Calculated properties

[r2SCAN] Ta4CN in C2/m, dilute Ru solute: heat of solution of Ru = 1.38 eV, heat of solution of Ru at saturation = 1.81 eV, change of volume by one atom of Ru = -0.7 Å³
[r2SCAN] monoclinic Fe3Co7 in C2/m, dilute Ru solute: heat of solution of Ru = 0.34 eV, heat of solution of Ru at saturation = 0.34 eV, change of volume by one atom of Ru = 3.4 Å³